zincblende GaN | DFT-LDA (remark: doubtful: it includes the strain energy of another functional's geometry) | energy relative to wurtzite: 5.54 meV atom⁻¹